| compound | symmetry | method | result |
|---|---|---|---|
| HfZrPd4 | Cmmm | r2SCAN | DOS within ~0.4 eV of E_F 0.513 states/eV per atom; maximum zone-centre vibrational frequency of the computational cell 195.4 1/cm; HfPd₂–ZrPd₂ mixing energy (I4/mmm endmembers as reference) 0.338 meV/atom |
| Hg2IrCu3 | R-3m | r2SCAN+rVV10 | DOS within ~0.4 eV of E_F 0.391 states/eV per atom |